{"formula": "TaCu3Al", "sg": "Cmcm", "xc": "DFT (PBEsol)", "K0 [GPa]": 174}
{"formula": "SeOCl2", "sg": "P2_1/m", "xc": "HSE06+D3", "K0 [GPa]": 6}
{"formula": "delta-Ni2Al3", "sg": "P-3m1", "xc": "HSE06 hybrid DFT", "K0 [GPa]": 143}
{"formula": "Hf3W", "sg": "Immm", "xc": "r2SCAN meta-GGA", "K0 [GPa]": 130}
{"formula": "Sc4GaC2Bi", "sg": "P-6m2", "case": "using the Sc4GaC2Sb cell parameters", "xc": "r2SCAN meta-GGA", "K0 [GPa]": 106}
{"formula": "Al4GaP3As2", "sg": "Cm", "xc": "PET-MAD-S 1.6 (machine-learned potential)", "K0 [GPa]": 74}
{"formula": "Mo3IrN", "sg": "Pm-3m", "case": "using the Cr3IrN cell parameters", "xc": "PET-OMat-S (machine-learned potential)", "K0 [GPa]": 689}
{"formula": "ZnCdH4F8", "sg": "F222", "xc": "SevenNet-0+D3(BJ) (machine-learned potential)", "K0 [GPa]": 72}
{"formula": "CsKMgPb", "sg": "Amm2", "xc": "PET-OMAD-S (machine-learned potential)", "K0 [GPa]": 10}
{"formula": "Ta4V3CrFe4", "sg": "P2/m", "xc": "DFT (PBEsol)", "K0 [GPa]": 254}
{"formula": "Tl2Se", "sg": "P-3m1", "xc": "WC", "K0 [GPa]": 23}
{"formula": "Au7Co", "sg": "Fm-3m", "xc": "HSE03", "remark": "not the ground state", "K0 [GPa]": 144}